First-principles data

compound, system, functional, remark, result
(O2)_i in a-GaZnO (Ga:Zn = 2:1), mean over sites next to voids, HSE, "a learned potential made the glass; not checked against measurements, and a related check on crystals missed", transition level (0/2-) below Ec 0.93 eV; acceptor level (0/-) below Ec 1.00 eV; double acceptor level (-/2-) below Ec 0.85 eV
interstitial H in amorphous In-Ti oxide (In:Ti = 5:1), 155-atom sample no. 4, r²SCAN, a learned potential made the glass; not checked against measurements; the RPA puts such levels lower in energy, "depth of the (+1/-1) level below the conduction band edge with each charge state at its most stable site and only the hydride counted at -1 -0.91 eV; energy of the conduction band minimum relative to the (+1/-1) transition level, between each charge state's most favourable site -0.56 eV"
self-trapped holes (a peroxide at charge +2) in amorphous Ga-Zn oxide (Ga:Zn = 1:2), "at most a few Å from an O site at E_VBM, starting coordination 4 × Zn (r = 1.94, 1.95, 1.99, 2.04 Å)", HSE, "a learned potential made the glass; not checked against measurements, and a related check on crystals missed; a single hole may be bound too weakly; one site in one model", double donor level (2+/+) below Ec 2.17 eV; donor level (+/0) below Ec 2.55 eV; double donor level (2+/+) above Ev 0.60 eV; donor level (+/0) above Ev 0.22 eV
O interstitial in amorphous In-Ga-Zn-O (In:Ga:Zn = 1:1:4), "where, in charge state 0, a peroxide bond joins an O lying 2.00 Å from Zn and 2.20 Å from In to an O lying 1.97 and 1.99 Å from two Zn atoms", r²SCAN, "a learned potential made the glass; not checked against measurements, and a related check on crystals missed; a single hole may be bound too weakly; one site in one model; includes a lasting rearrangement of the glass; a lower form of another sort isn't counted", acceptor level (0/-) below Ec 0.65 eV; double acceptor level (-/2-) below Ec 0.94 eV; acceptor level (0/-) above Ev 0.60 eV; double acceptor level (-/2-) above Ev 0.31 eV